First-principles data

Q: What does PET-OMat-S (machine-learned potential) give for O8 Ta2 Ti1 V1 (space group Cmmm, no. 65)?
A: The lowest zone-center optical phonon frequency (negative if imaginary) is 44.41 cm-1.

Task: estimate the MACE-MPA-0 (machine-learned potential) result for zinc nitride (space group C2/m, no. 12).
Answer: lowest zone-center optical phonon frequency (negative if imaginary) -28.18 cm-1

Q: What does PET-OMat-S (machine-learned potential) give for FePtSi (space group P63/mmc)?
A: The lowest zone-center optical phonon frequency (negative if imaginary) is -41.82 cm-1.

Task: estimate the PET-OMat-S (machine-learned potential) result for plutonium oxyfluoride (space group P4/nmm, no. 129).
Answer: lowest zone-center optical phonon frequency (negative if imaginary) 93.00 cm-1

Q: What does HSE06 give for Ir3 Nb1 V2 (space group P4/mmm, no. 123)?
A: The lowest zone-center optical phonon frequency (negative if imaginary) is 69.92 cm-1.

Q: What does MACE-MPA-0 (machine-learned potential) give for Ir2 Mn1 Sn1 (space group Fm3̄m, no. 225)?
A: The lowest zone-center optical phonon frequency (negative if imaginary) is 107.1 cm-1.

Q: What does r2SCAN give for Co2 Zr1 (space group Fd3̄m, no. 227) (remark: doubtful: the cells may be in different spin or electronic states, so their differences needn't come from the stated change)?
A: The lowest zone-center optical phonon frequency (negative if imaginary) is 114.0 cm-1.

Q: What does PET-OMAD-S+D3(BJ) (machine-learned potential) give for carbon disulfide (space group P4₂/mnm, no. 136) ((001) biaxial strain, ε = +0.75%) (remark: doubtful: it relaxed to a cell whose proportions differ from the given one's by over 8%)?
A: The lowest zone-center optical phonon frequency (negative if imaginary) is 42.99 cm-1.